Compound  Symmetry  System  Method  Remark  Result
hexagonal BN  -  Mg-C pair (Mg_B–C_B), at the measured lattice, charge +1, spin 1/2, about C1 symmetry, nucleus: B with 3 N at 1.43 to 1.46 Å, 1.43 Å from the atom with the most spin  r2SCAN on HSE06 geometries  in a test radical the isotropic part was over 25% off the all-electron value  isotropic ¹¹B hyperfine coupling a -11.2 MHz; axial ¹¹B hyperfine coupling b (A∥ = a + 2b) 4.92 MHz
polar orthorhombic (Pca21) HfO2 with Tm on 6.25% of the cation sites and compensating vacancies on 1.56% of the O sites  -  stress-free, one quasi-random Hf30Tm2O63 cell  r2SCAN+rVV10  not checked against measurements  mean optical permittivity 4.67
gas-phase dissociative ionization e⁻ + Sb(tBu)Cl2 → Sb(tBu)Cl + Cl⁺ + 2 e⁻  -  -  PBE0-D3(BJ)//ωB97X-D3(BJ)  not checked against measurements  thermochemical threshold energy at 0 K 16.47 eV
interstitial O near the a-ZrO2/a-SiO2 interface  -  0.6 Å into the amorphous ZrO2 from interface 1, bonded to 2 O at charge +2, bonded to 2 Si + 1 Zr at charge -2  HSE  one site in one model; the defect moves or rebonds away from this site; this method missed its lab check  isotropic O-17 hyperfine coupling of the atom with the most spin (charge state +1) -47.8 MHz
the gas-phase abstraction SiCl(CH3)3 + CH3 → Si(CH3)3 + CH3Cl  -  -  ωB97X-D3(BJ)  -  reaction entropy at 298 K and 1 bar 13.6 J/(mol K); zero-point contribution to the reaction enthalpy 14.4 kJ/mol
Pca2₁ HfO2 with 12.5% Ce on the cation sites  -  (111) film at -2% biaxial strain, one quasi-random Hf28Ce4O64 cell, uniform polarization reversal through the tetragonal structure  GGA-PBEsol  the same calculation in r2SCAN+rVV10 missed its lab check; the tetragonal structure is distorted; real films switch at far lower fields  intrinsic coercive field from the path's steepest slope (forward) 17.5 MV/cm; intrinsic coercive field from the path's steepest slope (backward) 11.7 MV/cm
B interface diffusion at the Rh(111) ∥ Ti(0001) CSL interface  -  matched at 16:13 surface cells, rotated by 13.9°, Ti strained by 1.6% and 1.6%  r²SCAN  this method missed its lab check; an idealized interface; metastable, as the host can rebuild around the defect  segregation energy from its most stable site in bulk Rh (negative if bound) -0.24 eV
hydroxylated monoclinic HfO2(-111), with 2.3 terminal OH and 2.3 bridging OH per nm²  -  surface O atom (bonded to 2 Hf, and to Al of the adsorbate; 0.7 Å below the adsorbate-free surface's top heavy atom) beside the adsorbed product of the step O-AlMe(OiPr)* + H2O → O-Al(OH)(OiPr)* + CH4 (earlier: AlMe2(OiPr) monomer binds at O-H and loses Me as CH4), coverage 0.76 per nm²  PBEsol ΔSCF on r2SCAN+rVV10 geometries  its lab check passed, but had no case like this; the product may have lower forms  core-level O 1s binding energy (from the vacuum level of the adsorbate-free surface, calibrated to one measured line) 535.38 eV; core-level O 1s binding-energy shift (relative to the substrate's own line) 0.04 eV
nitrided SiO2 on the (0001) and (000-1) faces of 4H-SiC  -  O atom (bonded to 2 Si at 1.59 to 1.60 Å with an angle of 139°; 4.8 Å from the defect's centre; 3.5 Å into the amorphous SiO2 from the interface at the C face (000-1) of 4H-SiC) at an O vacancy (charge 0; 4.3 Å into the amorphous SiO2 from the interface at the C face (000-1) of 4H-SiC) in a stack  HSE06 ΔSCF  atoms' shifts narrowly missed their lab check; one small model of the interface  core-level O 1s binding-energy shift (relative to the mean line inside the amorphous SiO2 without the defect) -0.14 eV
Ti2CN  I41/amd  Cr migration by the vacancy mechanism, an ordered alloy, on Ti's site, paired with a vacancy of Ti  r²SCAN  not checked against measurements; activation energies built on it missed their lab check  migration barrier (in all three dimensions) 4.34 eV; top of the highest hop in which the guest moves (above the lowest guest-vacancy pair) 3.95 eV
silicon-rich amorphous SiN:H containing 13 at.% hydrogen (modeled as Si52N56H16)  -  reaction Si-H + H2 → Si-H + H2 of one molecule with one Si-H bond, at one 1.5 Å bond picked for a low transition state, with the attacked Si bonded to 1 H, 1 N and 2 Si, and the leaving H to 1 Si  r2SCAN+rVV10  not checked against measurements; the glass is a bond-switching model  energy of the molecule beside the bond before it reacts (relative to the free gas and the empty glass) 1.39 eV
antipolar Pbca phase of ZrO2 with Lu substituted on 6.25% of the cation sites and 1.56% of the O sites vacant for charge compensation  -  clamped to the polar phase's (111) plane at -2% biaxial strain, in its own lowest orientation, one quasi-random Zr30Lu2O63 cell  r²SCAN  not checked against measurements  energy relative to the polar Pca21 film -8.8 meV per formula unit
InGaZnO4 quenched into the amorphous state at 270 K ps⁻¹  -  In atom (bonded to 4 O; 3.87 Å from the defect) at an O vacancy with one H 4.0 Å away (charge -1; as H on metal; the missing O was bonded to 2 In and 1 Ga; the metals nearest to the vacant site are Zn at 1.7 Å, In at 2.0 Å, In at 2.5 Å, Zn at 3.0 Å and Ga at 3.5 Å)  LAK on r2SCAN geometries  such values missed their lab check, which had only other elements; a learned potential made the glass; it may ionize in a larger cell; metals trap two of the electrons, and in HSE06 such forms are almost never as stable as charge +1  quadrupole coupling C_Q of ¹¹⁵In 191 MHz
α-GaN  -  Ir interstitial defect (Ir_i), charge 0, spin 1/2, about Cs symmetry, nucleus: Ga with 4 N at 1.91 to 1.96 Å, 4.28 Å from the atom with the most spin  HSE  the isotropic part lacks core polarization  isotropic ⁶⁹Ga hyperfine coupling a -11.5 MHz; axial ⁶⁹Ga hyperfine coupling b (A∥ = a + 2b) -0.46 MHz
subsurface H migration toward the (10-11) surface of Ru  -  the most weakly bound atom of an adsorbed layer of 15.1 H atoms/nm² (10 per cell), with the others left on the surface, from its most stable site up to 2.15 Å deep to that on the surface  BEEF-vdW on rescaled rev-vdW-DF2 geometries  not checked against measurements; the saddle leads to a state with another adatom moved  overall barrier (without zero-point energy) 0.42 eV
the gas-phase oxidative addition Ru(C2H5)Cp(CO) + PH3 → RuH(C2H5)(PH2)Cp(CO)  -  -  ωB97M-V//ωB97X-D3(BJ)  this method missed its lab check on transition metals' reaction enthalpies  reaction enthalpy at 298 K -35.4 kJ/mol; Gibbs energy of reaction at 100 °C and 1 bar 23.8 kJ/mol; Gibbs energy of reaction at 200 °C and 1 bar 39.6 kJ/mol; Gibbs energy of reaction at 300 °C and 1 bar 55.2 kJ/mol; Gibbs energy of reaction at 400 °C and 1 bar 70.7 kJ/mol